Simulation summary

Crystal & Space group & System & measured & Functional & Ionization energy [eV] \\
\hline
Ba$_3$V$_4$O$_{13}$(100) slab & #15 & - & - & r2SCAN meta-GGA & 5.97 \\
tricalcium phosphate(0001) slab & #166 & - & - & r2SCAN meta-GGA & 4.87 \\
Ba$_2$LuBO$_2$N$_2$(111) slab & #12 & - & - & r2SCAN meta-GGA & 2.57 \\
LiAlTe2 & I-42d & (110) surface & - & r2SCAN meta-GGA & 5.95 \\
alpha-cristobalite silica(101) slab & #92 & - & SiO2 (amorphous): ionisation energy = 9.4 eV & r2SCAN meta-GGA & 8.62 \\
ThP2O7 & Cmcm & (010) surface & - & r2SCAN meta-GGA & 7.85 \\
In$_2$AsP(110) slab & #122 & - & - & r2SCAN meta-GGA & 5.26 \\
thallium(III) phosphate(011) slab & #63 & - & - & r2SCAN+rVV10 & 8.15 \\
PdP$_4$F$_{12}$(110) slab & #217 & - & - & r2SCAN+rVV10 & 6.94 \\
RbKCuVTe$_4$(010) slab & #13 & - & - & r2SCAN+rVV10 & 4.47 \\
lithium gallate(001) slab & #62 & - & - & r2SCAN+rVV10 & 6.31 \\
CeThO$_4$(10-10) slab & #186 & - & - & r2SCAN+rVV10 & 4.27 \\
AgAuSc$_2$O$_4$(001) slab & #13 & - & - & r2SCAN+rVV10 & 5.35 \\
Ga(TeO$_3$)(OH) & #11 & (001) facet & - & r2SCAN+rVV10 & 6.07 \\
pre-perovskite lead titanate(110) slab & - & - & PbTiO3 (P4mm): ionisation energy = 6.9 eV (valence band maximum relative to vacuum) & r2SCAN meta-GGA & 5.30 \\
La$_2$SnS$_5$(100) slab & #55 & - & - & r2SCAN+rVV10 & 5.92 \\